* monoclinic Ag2MnCr2S6 (110) surface (C2/m, no. 12), 10.1 Å film: HLE16 ionization energy 6.54 eV